w-AlN(10-10) (5.4 Å slab) was studied in DFT (PBEsol), where its electron affinity equals 3.2 eV. Measurements on AlN (wurtzite, P63mc) find an electron affinity of 1.9 eV (298 K).